Simulation summary

Formula; Symmetry; Theory; DOS near EF (about ±0.4 eV) [states/eV per atom]
NbMoN₂; P6̄m2, No. 187; r²SCAN; 0.432